Task: estimate the PBE result for LiHgTe (space group Pnma, no. 62).
Answer: electronic DOS in a window of about ±0.4 eV centered on the Fermi energy 0.322 states/eV per atom

Q: What does r2SCAN give for V₂CrTiO₈ (space group C2/m, no. 12) (remark: doubtful: it includes the strain energy of another functional's geometry)?
A: The E_mix (ref. CrVO₄ and TiVO₄, both Cmcm) is 8.165 meV per atom.

Task: estimate the PBEsol result for the point defect Te(S) in Ag₃SBr (space group R3, no. 146) (substitution level 1/7).
Answer: energy of substitution 0.14 eV

Q: What does LDA give for the point defect Fe(Ru) in Ru₂NbTi (space group Fm-3m, no. 225) (substitution level 1/16) (remark: doubtful: it includes the strain energy of another functional's geometry)?
A: The energy of substitution is 0.14 eV.

Q: What does PBEsol+D3(BJ) give for the point defect Sn(Ge) (site 2 of 6) in SiGe (space group P3m1, no. 156) (substitution level 1/18)?
A: The computed widest DOS gap near the Fermi level E_F is 0.218 eV and the computed occupied-unoccupied gap is 0.218 eV.
In the lab, Si0.5Ge0.5 (alloy, amorphous) shows an optical gap of 1.43 eV (film, hydrogenated a-Si,Ge:H, about 50 at.% Ge, magnetron sputtered, Tauc plot).

Q: What does PBE give for Fe substituting for Co in delafossite PdCoO2 (space group R-3m) (1 in 7)?
A: The electronic DOS in a window of about ±0.4 eV centered on the Fermi energy is 0.423 states/eV per atom, the spin polarization near the Fermi level is -22.88 %, the total magnetic moment per cell is 0.832 μB and the maximum site-projected spin moment is 0.962 μB.

Q: What does PBE give for TaTiN₂ (space group P-3m1, no. 164)?
A: The electronic DOS in a window of about ±0.2 eV centered on the Fermi energy is 0.563 states/eV per atom and the average electron speed at the Fermi level is 3.471 10⁵ m/s.

Task: estimate the PBE+D3(BJ) result for I substituting for Se in SnSSe (space group P-3m1) (1 in 8).
Answer: a 3.774 Å, length of lattice vector c 12.07 Å, mean dopant–neighbour distance over the 3 closest atoms 3.039 Å and relative variation of the volume per atom 3.370 %

Q: What does PBE give for the (11-20) surface of SrCeO3 (space group P3m1) (7.7 Å film)?
A: The electron affinity is 2.40 eV.

Q: What does PBE give for Ta₃NbO₈ (space group C2/m, no. 12) (remark: doubtful: it includes the strain energy of another functional's geometry)?
A: The formation energy is -2.61 eV per atom.

Q: What does PBE give for a neutral Li interstitial in AuAsO4 (space group C2/c) (36-atom cell, from the pure elements)?
A: The E_form is -2.42 eV.

Q: What does PBE give for Si substituting for P in K2Pb2PSb (space group P3m1) (1 in 4)?
A: The a is 4.461 Å, the length of lattice vector c is 12.64 Å, the mean dopant–neighbour distance over the 3 closest atoms is 2.831 Å and the relative variation of the volume per atom is 0.571 %.

Task: estimate the r2SCAN result for a neutral Ti vacancy in α-Ti (space group P63/mmc) (36-atom cell).
Answer: electronic DOS in a window of about ±0.4 eV centered on the Fermi energy 1.102 states/eV per atom

Q: What does HSE06@PBE give for the (11-20) face of GaBiO₃ (space group R3c, no. 161) (11.0 Å thick layer)?
A: The electron affinity is 3.75 eV.

Task: estimate the PBE result for the point defect La(Zr) in ZrHfO₄ (space group Cmmm, no. 65) (substitution level 1/4) (remark: doubtful).
Answer: computed widest DOS gap near the Fermi level E_F 3.902 eV

Task: estimate the PBE result for the (100) face of Al₂GaSb₂As (space group Imm2, no. 44) (10.7 Å thick layer).
Answer: γ_surf 0.53 J m⁻²